According to DFT-r2SCAN, anti-Ruddlesden-Popper Ba4Sb2O [I4/mmm] has a largest principal effective mass of holes of 4.78 m_0, a vertical energy spacing from the valence band edge to the next band below of 0.00 eV, a smallest splitting between the lowest and next conduction bands near the conduction band minimum of 0.43 eV, a smallest energy separation to the next band among states near the valence band maximum of 0.00 eV, a magnitude of the exchange splitting of the conduction band edge of 0.00 eV and a splitting between the spin-up and spin-down valence band maxima of 0.00 eV.
At the DFT-r2SCAN level, In3TlBr4 [Pmm2, no. 25] shows a largest principal effective mass of holes of 1.71 m_0, a vertical energy spacing from the valence band edge to the next band below of 0.46 eV, a smallest splitting between the lowest and next conduction bands near the conduction band minimum of 0.77 eV, a smallest energy separation to the next band among states near the valence band maximum of 0.43 eV, a magnitude of the exchange splitting of the conduction band edge of 0.00 eV and a splitting between the spin-up and spin-down valence band maxima of 0.00 eV.
At the DFT-PBEsol level, Zn4KAsP2 [R-3m, no. 166] shows a largest principal effective mass of holes of 3.39 m_0, a hole DOS mass of 1.10 m_0, a vertical energy spacing from the valence band edge to the next band below of 0.00 eV, a smallest energy separation to the next band among states near the valence band maximum of 0.00 eV and an electron Fermi surface complexity factor of 21.7.
At the DFT-r2SCAN level, ordered Sn0.5Si0.5O2 [I41/a, no. 88] shows a largest principal effective mass of holes of 11.16 m_0, a vertical energy spacing from the valence band edge to the next band below of 0.52 eV, a smallest splitting between the lowest and next conduction bands near the conduction band minimum of 2.32 eV, a smallest energy separation to the next band among states near the valence band maximum of 0.00 eV, a magnitude of the exchange splitting of the conduction band edge of 0.00 eV and a splitting between the spin-up and spin-down valence band maxima of 0.00 eV.
At the r²SCAN+rVV10 level, In2Te3 [Cc] shows a largest principal effective mass of holes of 2.50 m_0, a vertical energy spacing from the valence band edge to the next band below of 0.17 eV, a smallest splitting between the lowest and next conduction bands near the conduction band minimum of 0.09 eV and a smallest energy separation to the next band among states near the valence band maximum of 0.09 eV. Experiment gives In2Te3 (α (ordered, low-temperature), F-43m) a hole mass of 1.1 m_e (approximate, from transport in intrinsic region).
According to DFT-r2SCAN, Cu2ZnSiSe4 [I-42m] has a largest principal effective mass of holes of 0.73 m_0, a vertical energy spacing from the valence band edge to the next band below of 0.00 eV, a smallest splitting between the lowest and next conduction bands near the conduction band minimum of 0.99 eV, a smallest energy separation to the next band among states near the valence band maximum of 0.00 eV, a magnitude of the exchange splitting of the conduction band edge of 0.00 eV and a splitting between the spin-up and spin-down valence band maxima of 0.00 eV.
According to a calculation of effective masses (r²SCAN on HSE06+D3's structure, without spin-orbit coupling), HfNBr [Pmmn] has a largest principal effective mass of holes of 35.22 m_0, a vertical energy spacing from the valence band edge to the next band below of 0.64 eV, a smallest splitting between the lowest and next conduction bands near the conduction band minimum of 1.01 eV and a smallest energy separation to the next band among states near the valence band maximum of 0.60 eV.
According to DFT-r2SCAN, BaFe2Se4 [I4/m] has a largest principal effective mass of holes of 3.90 m_0, a vertical energy spacing from the valence band edge to the next band below of 0.52 eV, a smallest splitting between the lowest and next conduction bands near the conduction band minimum of 0.06 eV and a smallest energy separation to the next band among states near the valence band maximum of 0.23 eV.